formula, space group, case, method, remark, result
DyAgCu4, F-43m, +2% biaxial strain in the (111) plane, DFT (PBEsol), "doubtful: the run may have ended in a false, metastable or unconverged electronic or spin state", density of states within about 0.2 eV of the Fermi level 1.694 states/eV per atom; spin polarisation near the Fermi level -67.42 %; largest spin moment on one atom 4.747 μB
ferroelectric LiTaO₃, "R3c, no. 161", -, SOGGA, -, mean electron mass 0.96 m_e
Ag₃AuIn₈, "Ibam, no. 72", -, PET-MAD-S 1.6 (machine-learned potential), -, bulk modulus 55 GPa
Ag₇Cu, "R3̄m, no. 166", -3% equibiaxial strain in (0001), r2SCAN meta-GGA, -, "density of states within about 0.2 eV of the Fermi level 0.252 states/eV per atom; mean in-plane stress, positive in tension -6.670 GPa"
Au₄Zn₅, "I4/mmm, no. 139", -, r2SCAN meta-GGA, -, density of states within about 0.2 eV of the Fermi level 0.214 states/eV per atom
Ge-III, -, -, HSE06 hybrid DFT, -, calculated band gap 1.01 eV
Ca₄Ga₆O₁₂S, "I4̄3m, no. 217", -, HSE06 hybrid DFT, -, onset of strong absorption (10 per μm) 5.470 eV; reflectance at 589 nm 6.793 %; refractive index at 589 nm 1.705; extinction coefficient at 589 nm 0.000; refractive index at 193 nm 2.123; extinction coefficient at 193 nm 0.342
C₃H₅P₃O₈, "Cmc2₁, no. 36", -, rVV10, -, lowest optical phonon at the zone centre (negative if imaginary) 29.95 cm⁻¹